{"compound": "Ni2S3O9", "space_group": "No. 176", "method": "r2SCAN", "maximum local spin moment [μ_B]": 1.580}